Simulation summary

When inverse perovskite Sc$_3$InC is calculated with revTPSS (remark: doubtful), the density of states within about 0.2 eV of the Fermi energy is 0.136 states/eV per atom.
In experiments on unstrained TaAl3 (I4/mmm), the band gap is 0 eV (metallic, no gap). We ran GGA-PBEsol on D022 TaAl$_3$ (biaxially strained by -2.4% in the (110) plane) and found that its calculated bandgap is 0.00 eV.
When CaZn$_2$P$_2$ [P-3m1] (-3% uniaxial deformation along [0001]) is calculated with r²SCAN, the CBM effective mass is 0.32 m_e.
We ran WC on Al$_2$Cu [P-3m1] and found that its density of states within about 0.2 eV of the Fermi energy is 0.267 states/eV per atom and its mean Fermi velocity ⟨v$_F$⟩ is 9.453 10⁵ m/s.